Simulation summary

## BaLaCuS3 in Pnma, holes
r2SCAN + spin-orbit coupling results
remark: The undoped crystal's own electrons and holes change the coefficient by 10 μV/K or more up to 10¹⁸ per cm³ at 900 K, and the second set's often at heavier doping and lower temperature too. Those values hang on the gap, and on giving electrons and holes the same relaxation time. r2SCAN usually makes a gap too narrow. HSE06 gives these bands a gap of 1.92 eV
600 K Seebeck coefficient when doped to 1e+18 carriers per cubic centimeter: 739 uV/K
600 K Seebeck coefficient when doped to 1e+19 carriers per cubic centimeter: 541 uV/K
600 K Seebeck coefficient when doped to 1e+20 carriers per cubic centimeter: 349 uV/K
600 K Seebeck coefficient when doped to 1e+21 carriers per cubic centimeter: 182 uV/K